Hf6GaP2 in P-62m by SevenNet-0 (machine-learned potential) => volume per atom 18.7 Å³/atom
Li2HfF6 in P-31m, neutral N interstitial, 27-atom cell by HSE06 => computed largest energy gap near the Fermi level 4.170 eV, computed ε(lowest unoccupied) − ε(highest occupied) 4.170 eV
Au₂BaCaMg in I4̄m2, neutral barium vacancy, supercell of 25 atoms by PBEsol => density of electronic states g(E) within roughly 0.4 eV on either side of the Fermi level 0.592 states/eV per atom
AlCo₆Ga₅ in Cmmm, neutral gallium vacancy (site 2 of 3), supercell size: 36 atoms, reference: pure elements by PBEsol => E_form 1.97 eV
ordered ZnSnP₀.₅As₁.₅ in C2, cadmium-for-zinc substitution, 1 in every 12 substituted by PBEsol => computed ε(lowest unoccupied) − ε(highest occupied) 0.067 eV
SmCo2B2 in I4/mmm, (101) surface, 6.6 Å film by PET-OMat-S (machine-learned potential) => γ_surf 2.19 J/m^2
NiO₃Si (001) in C2/c, 9.7 Å thick by HSE06 => largest local magnetic moment (spin contribution) 1.751 Bohr magnetons
CoFeNiPt (112̄0) in R3m, 5.2 Å thick by PBEsol => net magnetic moment μ 1.40 μ_B/atom
Au₂Co₃Ta₂ (0001) in R3̄m, 19.9 Å thick by LDA => density of electronic states g(E) within roughly 0.2 eV on either side of the Fermi level 0.872 states/eV per atom
O₂SnSr in Pmmn by MS0 => computed E_gap 1.23 eV
TiGa2F8 in C2/m, (010) surface, 6.9 Å film by HISS+SOC (remark: doubtful: it includes the strain energy of another functional's geometry) => γ_surf 0.21 J/m^2
ordered In₀.₆Ga₀.₄N in Imm2, neutral indium vacancy (site 2 of 2), supercell of 30 atoms by r²SCAN => net spin magnetization integrated over the cell 3 Bohr magnetons, largest local magnetic moment (spin contribution) 0.708 Bohr magnetons